Calculated properties

With SevenNet-l3i5 (machine-learned potential), we obtain for RhGaO4 in I41md an E$_f$ of -1.0 eV per atom. Calculations on the (010) surface of MgTiO3 in P-1 (9.7 Å film) with mTASK yield an electron affinity of 2.8 eV. With DFT (LDA), we obtain for neutral C at an interstitial site in VCuGa$_2$ in P4/mmm, #123 (32-atom cell, chemical potentials of the pure elements) (remark: doubtful: it includes the strain energy of another functional's geometry) a formation energy E$_f$ of 1.4 eV. Calculations on the (11-20) surface of HfCuZn in P-6m2 (8.6 Å film) with DFT-r2SCAN yield a near-Fermi-level density of states (DOS, window half-width ≈ 0.2 eV) of 0.927 states/eV per atom. With DFT-r2SCAN, we obtain for vanadium at the Ta position (13-fold site) in a sheet of Ta$_2$S (25% V doping) (remark: doubtful) an electron work function of 4.5 eV. Calculations on the (001) CrAl$_2$ surface in I4$_1$/amd, #141 (t$_{film}$ = 17.3 Å) with DFT-r2SCAN yield an electron work function of 4.6 eV. With HISS, we obtain for the (001) TlIO$_4$ surface in I4$_1$/a, #88 (t$_{film}$ = 12.6 Å) a computed energy band gap of 4.4 eV. With DFT-r2SCAN, we obtain for Zr at the Ta position in TaMoN in P4/nmm, #129 (sublattice concentration 1/8) a substitution energy of -1.3 eV. With OFR2, we obtain for Tl$_5$In$_3$C$_6$ in Pm, #6 (remark: doubtful: it includes the strain energy of another functional's geometry) an E$_f$ of 1.2 eV per atom. Calculations on Al at the Sn position in La$_2$SnGe$_2$ in P4/mbm, #127 (sublattice concentration 1/6) with HISS yield a near-Fermi-level density of states (DOS, window half-width ≈ 0.4 eV) of 0.337 states/eV per atom. With PET-OMat-S (machine-learned potential), we obtain for a neutral P vacancy in NaInP in C2/m, #12 (36-atom cell, chemical potentials of the pure elements) a formation energy E$_f$ of 1.3 eV. Calculations on the (010) surface of OsBiSe in P21/c (16.0 Å film) with DFT-r2SCAN yield a VBM depth below vacuum of 4.6 eV. Calculations on the (100) La$_2$Y$_2$Ge$_2$O surface in I4/mmm, #139 (t$_{film}$ = 6.8 Å) with DFT-HSE06 yield a computed energy band gap of 0.0 eV. Calculations on the (100) surface of SrTcO3 in C2/m (6.1 Å film) with SOGGA yield an electron affinity of 2.4 eV. Calculations on a neutral S vacancy in Cd$_3$STe$_2$ in Imm2, #44 (30-atom cell, chemical potentials of the pure elements) with DFT-r2SCAN yield a formation energy E$_f$ of 2.9 eV. Calculations on the (10-10) surface of Ni3Sn in P63/mmc (4.5 Å film) with WC (remark: doubtful: it includes the strain energy of another functional's geometry) yield a specific surface energy of 1.7 J/m^2. Calculations on GaSb with DFT-r2SCAN yield a lattice parameter a of 6.134 Å. When it is measured, a = 6.12 Å (zincblende, 293 K). With DFT-PBEsol, we obtain for the (100) LaRhPdP$_2$ surface in P4/nmm, #129 (t$_{film}$ = 4.2 Å) a near-Fermi-level density of states (DOS, window half-width ≈ 0.2 eV) of 0.871 states/eV per atom. With DFT-PBEsol, we obtain for the (001) surface of Ti2Au in I4/mmm (11.1 Å film) a near-Fermi-level density of states (DOS, window half-width ≈ 0.2 eV) of 1.614 states/eV per atom. With HISS, we obtain for Ta$_{10}$Ga$_6$C in P$\bar{3}$1m, #162 a near-Fermi-level density of states (DOS, window half-width ≈ 0.4 eV) of 0.354 states/eV per atom. Calculations on Y4AuAl3 in P4/mmm with TM (remark: doubtful: it includes the strain energy of another functional's geometry) yield an E$_f$ of -0.5 eV per atom. Calculations on a (100) film of RhPt$_2$Zn (t$_{film}$ ≈ 8 Å, surface ∥ parent {110}_tet) with DFT (LDA) yield an electron work function of 5.4 eV. With DFT-HSE06, we obtain for a neutral Fr vacancy in FrSbO$_3$ in P$\bar{1}$, #2 (30-atom cell, chemical potentials of the pure elements) a formation energy E$_f$ of 4.5 eV. With r2SCAN+rVV10, we obtain for Br substituting for Se (3-fold site) in Sb8Se3 in C2/m (1 in 9) a near-Fermi-level density of states (DOS, window half-width ≈ 0.4 eV) of 0.239 states/eV per atom.